First-principles data

Crystal & Space group & Functional & Remark & Result \\
\hline
As$_{3}$Se$_{4}$ & R$\bar{3}$m, #166 & r²SCAN+rVV10 & In frozen waves, with the same functional and other k-points, the mode nearest to the one at 92i cm⁻¹ lies at 75i, so that frequency is doubtful & % change in a per 1% change in cell volume 0.13; percent change in lattice parameter c per 1% change in volume 0.73 \\
CaNb4O11 & P6322 & DFT-r2SCAN & - & % change in a per 1% change in cell volume 0.37; percent change in lattice parameter c per 1% change in volume 0.27 \\
GdScSi & I4/mmm, #139 & DFT-r2SCAN & - & % change in a per 1% change in cell volume 0.36; percent change in lattice parameter c per 1% change in volume 0.27 \\
BaSi$_{2}$O$_{5}$ & Pnma, #62 & DFT-r2SCAN & - & % change in a per 1% change in cell volume 0.26; relative change in lattice constant b (%) for a volume expansion of 1% 0.26; percent change in lattice parameter c per 1% change in volume 0.47 \\
Cs$_{2}$CoSiO$_{4}$ & Cmc2$_{1}$, #36 & r²SCAN+U & - & % change in a per 1% change in cell volume 0.15; relative change in lattice constant b (%) for a volume expansion of 1% 0.58; percent change in lattice parameter c per 1% change in volume 0.27 \\
CoNi$_{2}$ & Immm, #71 & DFT-r2SCAN & - & % change in a per 1% change in cell volume 0.32; relative change in lattice constant b (%) for a volume expansion of 1% 0.36; percent change in lattice parameter c per 1% change in volume 0.32 \\
MnGaB & Cmmm & DFT-r2SCAN & - & % change in a per 1% change in cell volume 0.25; relative change in lattice constant b (%) for a volume expansion of 1% 0.33; percent change in lattice parameter c per 1% change in volume 0.42 \\
Ba4MnGa2S6F4 & Cmce & DFT-r2SCAN & - & % change in a per 1% change in cell volume 0.30; relative change in lattice constant b (%) for a volume expansion of 1% 0.26; percent change in lattice parameter c per 1% change in volume 0.44 \\
La3SbO7 & Cmcm & DFT-r2SCAN & - & % change in a per 1% change in cell volume 0.13; relative change in lattice constant b (%) for a volume expansion of 1% 0.53; percent change in lattice parameter c per 1% change in volume 0.34 \\
Ti$_{5}$GaSb$_{2}$ & I4/mcm, #140 & DFT-r2SCAN & - & % change in a per 1% change in cell volume 0.29; percent change in lattice parameter c per 1% change in volume 0.42 \\
ordered Sr$_{0.75}$Ca$_{0.25}$O & Cmmm, #65 & DFT-r2SCAN & - & % change in a per 1% change in cell volume 0.33; relative change in lattice constant b (%) for a volume expansion of 1% 0.34; percent change in lattice parameter c per 1% change in volume 0.33 \\
NaAlO$_{2}$ & Pna2$_{1}$, #33 & DFT-r2SCAN & - & % change in a per 1% change in cell volume 0.42; relative change in lattice constant b (%) for a volume expansion of 1% 0.15; percent change in lattice parameter c per 1% change in volume 0.43 \\